First-principles data

clean (111) facet of Cu, HfCl4 adsorbed on a full inhibitor layer of 3-hexyne (bound by hexyne → C6H9* + ½ H2; 2.7 per nm²), 1.48 nm² cell | transition-state theory on rev-vdW-DF2//r2SCAN+rVV10 (remark: not checked against measurements; the inhibitors move aside, over an unknown barrier; with estimated vibrations) | Arrhenius activation energy of molecular desorption (250 °C) 0.59 eV | log10 of the rate constant of molecular desorption in s⁻¹ (150 °C) 9.8 | log10 of the rate constant of molecular desorption in s⁻¹ (250 °C) 11.2 | log10 of the rate constant of molecular desorption in s⁻¹ (350 °C) 12.1
copper dialuminide (space group I4/mcm), interstitial hydrogen diffusion, no tunneling, in the fastest direction, along [001] | RPBE + harmonic transition-state theory on rescaled r2SCAN geometries and vibrations (remark: not checked against measurements; in at least one functional the barrier is too small to resolve; rough, as the barrier is comparable to kT) | log10 of the diffusivity in m²/s (100 °C) -7.6 | log10 of the diffusivity in m²/s (400 °C) -7.5 | log10 of the diffusivity in m²/s (800 °C) -7.4 | activation energy of diffusion (Arrhenius slope at 400 °C) 0.02 eV | log10 of the diffusion prefactor D0 in m²/s (400 °C) -7.3
the reaction Al(CH3)ClF* → Al(CH3)Cl* + F* on Al/Ir-terminated IrAl(110) | harmonic transition-state theory on optB88-vdW//rev-vdW-DF2 (remark: the same calculation in rev-vdW-DF2 missed its lab check on barriers) | log10 of the forward rate constant in s⁻¹ (200 °C) 2.8 | log10 of the forward rate constant in s⁻¹ (300 °C) 4.8 | log10 of the forward rate constant in s⁻¹ (400 °C) 6.2 | log10 of the backward rate constant in s⁻¹ (300 °C, per site at unit coverages) 10.4 | log10 of the reaction probability per collision from the gas (300 °C) 0.0
amorphous InGaZnO4 with 6.9 OH per nm², surface Zn atom (bonded to 4 O; 1.1 Å below the adsorbate-free surface's top heavy atom) beside intact adsorbed MoF6, coverage 0.86 per nm² | PBEsol ΔSCF on r2SCAN+rVV10 geometries (remark: its lab check passed, but had no case like this; one small patch, and a learned potential made the glass; the surface is metastable, as it has a lower form; its calibration, in a metal, may not carry over; at best metastable, as a reacted form is lower; a bond of the surface opens) | core-level Zn 2p3/2 binding energy (from the vacuum level of the adsorbate-free surface, calibrated to one measured line) 1026.77 eV
Cl-terminated Ge(110), reaction GeH4(g) + Cl* → H* + GeH3Cl(g) (exchange with a surface group; the two bonds swap partners) at a surface Ge atom, 1.36 nm² cell | HSE06-D3(BJ)//r2SCAN+rVV10 (remark: not checked against measurements; includes a rearrangement after desorption; includes the strain of a crowded layer) | overall barrier (largest rise from any state to a later one, desorption included) 1.90 eV
polar dissociation of an isolated SnH(CF$_3$) molecule to Sn(CF$_3$)⁺ and H⁻ by electron impact | PBE0-D3(BJ)//ωB97X-D3(BJ) (remark: not checked against measurements) | thermochemical threshold energy at 0 K 9.61 eV
titanium disilicide (space group Fddd), interstitial bromine diffusion, at rest Br takes a site of Si and pushes that atom out, at the highest saddle for diffusion in three dimensions, Br next to 2 Ti and 6 Si, host Si displaced off the lattice sites | r²SCAN | shortest Br-Ti distance 2.40 Å | shortest Br-Si distance 2.44 Å | distance of Br from the nearest ideal Si site (a vacated one) 1.26 Å
gold (space group Fm$\bar{3}$m), substitutional Ag solute on the Au site at a coherent (111) twin boundary, relative to its site in the bulk | PBEsol on rescaled r2SCAN geometries (VASP) (remark: not checked against measurements) | site energy (0.0 Å from the fault's middle, in hexagonal stacking) 0.002 eV | site energy (2.4 Å from the fault's middle, in cubic stacking) 0.000 eV
Al on Ga's site with added H near the interface of amorphous SiO2 on amorphous InGaZnO4 (model 2), 2.3 Å into the amorphous InGaZnO4 from interface 1 | HISS (remark: one site in one model; not checked against measurements) | binding energy (positive if bound) relative to a free H atom (Fermi level at the VBM of amorphous InGaZnO4) 5.93 eV | binding energy (positive if bound) relative to a free H atom (Fermi level at mid-gap of amorphous InGaZnO4) 4.15 eV | binding energy (positive if bound) relative to a free H atom (Fermi level at the CBM of amorphous InGaZnO4) 2.38 eV
neutral Na atom interacting with a neutral Si atom in vacuum, lowest electronic state found, relative to the separate atoms | scalar-relativistic ωB97M-V (remark: not checked against measurements) | interaction energy (0.8 Å apart) 94.80 eV | interaction energy (0.9 Å apart) 58.91 eV | interaction energy (1 Å apart) 38.26 eV | interaction energy (1.1 Å apart) 25.92 eV | interaction energy (1.2 Å apart) 18.21 eV | interaction energy (1.3 Å apart) 13.16 eV
breakup of surface-bound SiH$_3$CH$_3$ into an adsorbed SiH$_2$CH$_3$ fragment and one hydrogen adatom on the scandium/silicon-terminated (010) face of ScSi (c the shortest axis, b the longest) | rev-vdW-DF2 | Si-H distance in the transition state (breaking bond) 2.10 Å | magnitude of the transition state's imaginary frequency (rigid slab) 239 cm-1 | net Bader charge on the adsorbate in the transition state -1.10 e | zero-point correction to the forward barrier -0.09 eV
the intermediate in the aqueous cleavage of the Si-O bond of Si(OSiH3)2(CH3)-OSiH3 (a cluster model of a low-k organosilicate) by water (helped by F⁻), 3 further explicit waters, etchant at 1 mol/L, associative path; at this point: adduct | B3LYP-D4/C-PCM | Si-O distance (bond to the leaving group) 1.665 Å
HCO_ads → CO_ads + H_ads on silicon-terminated CoSi$_2$(111) | r2SCAN+rVV10//rev-vdW-DF2 (remark: the same calculation in rev-vdW-DF2 missed its lab check) | activation barrier from the adsorbed reactant 1.12 eV
bare TiN(100) slab, bis(ethylbenzene)molybdenum adsorbed on a full inhibitor layer of ethanol (bound by EtOH → C2H5O* + ½ H2; 6.7 per nm²), less one molecule per cell,, 1.78 nm² cell | transition-state theory on r2SCAN+rVV10 (remark: not checked against measurements; with estimated vibrations) | Arrhenius activation energy of molecular desorption (250 °C) 0.78 eV | log10 of the prefactor of molecular desorption in s⁻¹ (250 °C) 18.4 | log10 of the rate constant of molecular desorption in s⁻¹ (150 °C) 9.2 | log10 of the rate constant of molecular desorption in s⁻¹ (250 °C) 11.0 | log10 of the rate constant of molecular desorption in s⁻¹ (350 °C) 12.1
the reaction Co(Me-amd)2* + O* → Co(CH3NC(CH3)NCH2)(Me-amd)* + OH* on Co(0001), Me-amd: N,N'-dimethylacetamidinate | rev-vdW-DF2 (remark: this method puts whole depositions too far uphill) | reaction energy (each species adsorbed separately) 0.25 eV
V$_2$IrB$_2$ (space group Pnnm), r2SCAN structure, axes c < a < b | HSE06 + Boltzmann transport with a constant mean free path (remark: not checked against measurements) | transverse orbital magnetoresistance Δρ/ρ (averaged over three axes, with field times mean free path at 100 T nm) 1.6 % | transverse orbital magnetoresistance Δρ/ρ (averaged over three axes, with field times mean free path at 1000 T nm) 39 % | longitudinal orbital magnetoresistance Δρ/ρ (averaged over three axes, with field times mean free path at 100 T nm) 0.75 % | longitudinal orbital magnetoresistance Δρ/ρ (averaged over three axes, with field times mean free path at 1000 T nm) 15 %
NbOI$_2$-type monolayer NbOI$_2$, at -2% strain along the metal-oxygen chain axis with the other axis held, relaxed from a polar start | r2SCAN+rVV10 (remark: not checked against measurements; it has no polar well) | lattice constant along the metal-oxygen chain axis 3.816 Å | lattice constant along the halogen-bridged axis 7.511 Å | thickness between its outer atomic planes 4.60 Å | metal dimerization (long minus short metal-metal distance across the halogen bridges) 1.284 Å | 2D stress along the metal-oxygen chain axis (positive if tensile) -3.44 N/m | 2D stress along the halogen-bridged axis (positive if tensile) -0.08 N/m
gas-phase dissociation HfCpCl → HfCl + Cp | CCSD(T)//ωB97X-D3(BJ) (remark: not checked against measurements; a ground state's spin is unsure) | bond dissociation energy at 0 K 4.58 eV
Σ5 (310)[001] symmetric tilt GB in CsCl-type NiAl with Ag on Ni sites, 3.86 solute atoms per nm² | r2SCAN + Landauer transport (remark: this method missed its lab check on pure metals' clean boundaries; may not be converged) | specific resistance added to the clean boundary's 0.137 fΩ m² | specific resistance 0.711 fΩ m² | mean electron reflection probability 41.6 % | Landauer conductance per area 0.5845 ×10¹⁵ S/m²
HfO$_2$ (polar orthorhombic, Pca2_1) co-doped with Al on 6.25% and Ti on 3.12% of cation sites, with charge-compensating vacancies on 1.56% of the O sublattice, stress-free, one quasi-random Hf29Al2TiO63 cell, uniform polarization reversal with the polar and spacer layers swapping roles | HSE06 on r2SCAN+rVV10 geometries (remark: not checked against measurements; may be too low, as this method's own top may lie elsewhere) | switching barrier 29.8 meV per formula unit
gaseous In(CF3)3⁺, doublet, cation of: tris(trifluoromethyl)indium | ωB97X-D3(BJ) | shortest In-C distance (center to ligand) 2.186 Å | longest In-C distance (center to ligand) 2.715 Å | smallest C-In-C angle 94 degrees | largest C-In-C angle 172 degrees
OH-covered wurtzite CoO(0001) (5.7 bridging OH/nm²) as a model for the native oxide on Co, reaction MoCl5 → MoCl4* + Cl* at a full inhibitor layer of acetylacetone (enol) (bound by Hacac + OH* → C5H7O2* + H2O; 2.8 per nm²), less one molecule per cell,, 1.40 nm² cell | optB88-vdW//r2SCAN+rVV10 (remark: not checked against measurements; a product has no bond to the surface, and might desorb; a surface atom is drawn up, over an unknown barrier; this method nearly closes the oxide's gap) | reaction energy (from the separated reactants to the adsorbed products) -3.50 eV
amorphous In-Ga-Zn-O (In:Ga:Zn = 5:1:3), In atom (bonded to 5 O and 1 H; to 6 O without the defect; 1.97 Å from the defect) at interstitial H (charge -1; as H on metal; nearest metals Zn at 1.7 Å, In at 2.0 Å, In at 3.0 Å, Zn at 3.1 Å and In at 3.5 Å) | r²SCAN (remark: such values missed their lab check, which had only other elements; a learned potential made the glass; usually not the lowest form at this charge) | quadrupole coupling C_Q of ¹¹⁵In -225 MHz | field-gradient asymmetry η 0.28
amorphous SiO$_2$ surface bearing 4.1 OH groups per nm², tris(dimethylamino)(methyl)silane adsorbed, 1.45 nm² cell | transition-state theory on optB88-vdW//r2SCAN+rVV10 (remark: not checked against measurements; one patch of a glass that a learned potential made; the slab has a lower form) | Arrhenius activation energy of molecular desorption (250 °C) 1.37 eV | log10 of the rate constant of molecular desorption in s⁻¹ (150 °C) 4.1 | log10 of the rate constant of molecular desorption in s⁻¹ (250 °C) 7.2 | log10 of the rate constant of molecular desorption in s⁻¹ (350 °C) 9.3 | log10 of the rate constant of molecular desorption in s⁻¹ (450 °C) 10.8
amorphous HfO$_2$ surface bearing 6.7 OH groups per nm², reaction O-H* + HfI4 → O-HfI3* + HI at a full inhibitor layer of trimethoxy(propyl)silane (bound by Si(nPr)(OMe)3 + H* → SiC5H13O2* + CH4O; 2.5 per nm²), 1.19 nm² cell | rev-vdW-DF2//r2SCAN+rVV10 (remark: not checked against measurements; an unconfirmed saddle; one patch of a glass that a learned potential made) | transition-state energy (relative to the separated reactants) 0.73 eV | activation barrier (from the adsorbed state) 1.22 eV | shift of the transition-state energy by the inhibitor (inhibited less uninhibited surface, each at its best site) 2.46 eV
intermediate in the aqueous cleavage of the Si-O bond of SiH2(OSiH3)-OSiH3 (a cluster model of hydrogen silsesquioxane) by HF2⁻, 3 further explicit waters, etchant at 1 mol/L, associative path; at this point: adduct | B3LYP-D4/C-PCM | Si-O distance (bond to the leaving group) 1.786 Å | Si-F distance (new bond) 1.808 Å | angle between the new bond and the bond to the leaving group 178 degrees
Ca-doped wurtzite ZnO with Ca on 8.33% of cation sites, stress-free, one quasi-random Zn44Ca4O48 cell, single domain | r2SCAN+rVV10 (remark: not checked against measurements) | elastic constant C11 198 GPa | elastic constant C12 129 GPa | elastic constant C13 115 GPa | elastic constant C33 185 GPa | elastic constant C44 35 GPa
the Si vacancy on Si-terminated MnP-type NiSi(011), ideal cut, lowest-energy termination | r2SCAN + transition-state theory with r2SCAN vibrations (remark: this method missed its lab check on pure metals' adatoms; a lower path may exist) | log10 of the defect's own diffusion coefficient in cm²/s at 300 °C (across [100]) -13.3 | log10 of the surface mass-transport diffusivity δD in cm³/s at 100 °C (across [100], stoichiometric crystal) -37.4 | log10 of the surface mass-transport diffusivity δD in cm³/s at 300 °C (across [100], stoichiometric crystal) -27.7 | log10 of the surface mass-transport diffusivity δD in cm³/s at 400 °C (across [100], stoichiometric crystal) -25.0
baddeleyite (zirconium dioxide), gallium at the zirconium position | DD-RSH-CAM (remark: this method missed its lab check) | highest stable charge 1 e
interstitial N$_2$ molecule in amorphous In-Ga-Zn oxide (In:Ga:Zn = 2:2:1), mean over sites beside voids, Fermi level at the conduction band minimum, against N2 gas | DD-PBE0 (remark: a learned potential made the glass; not checked against measurements; without dispersion) | formation energy (charge 0) 1.17 eV
the gas-phase reaction cyclo[CH2CH2CH2CH2CHCH] → cyclo[CH2CH2CHCH2CHCH] + H | optB88-vdW//PBE0-D3(BJ) (remark: not checked against measurements) | reaction enthalpy at 298 K 400.9 kJ/mol
Ta(NMe2)5 adsorbed on bare Si(100), with buckled dimers (p(2×2)), coverage 0.85 per nm², intact | r2SCAN+rVV10 (remark: partly dissociated, with a bond stretched by over 18%; at best metastable, as a reacted form is lower in r2SCAN+rVV10) | shortest bond from adsorbate N to surface Si 1.90 Å | largest change in Ta-N bond length on adsorption 0.442 Å | largest change in C-N bond length on adsorption 0.042 Å | largest change in C-H bond length on adsorption -0.013 Å